{"compound": "In2O3: In2O3 with 4 F added and 1 O removed, in charge state −1, structure f221af", "method": "PBEsol", "energy change from the start [eV]": 0.06}